We ran r2SCAN on CdMg4O5 (I-4m2) (+4.5% shear strain between [001] and [100]) and found that its average nearest-neighbor distance ⟨dNN⟩ is 1.994 Å, its shortest center-to-vertex distance in the Mg coordination polyhedron is 1.969 Å and its longest center-to-vertex distance in the Mg coordination polyhedron is 1.994 Å.